According to HSE06, an O vacancy with added H near the interface of HfO2/SiO2 on Si(001) (interface 1 (upper Si(001) against SiO2) + 0.1 Å into a-SiO2) (remark: one site in one model; not checked against measurements) has a binding energy (positive = bound) relative to interstitial H located 6.5 Å into the Si, with the Fermi level at the Si valence band maximum of 0.73 eV, an energy required to move the bound H to an interstitial site 6.5 Å into the Si when the Fermi level lies at mid-gap of Si of 0.73 eV and a binding energy relative to interstitial H at a depth of 6.5 Å in the Si (positive if bound) with the Fermi level at the Si conduction band minimum of 0.64 eV.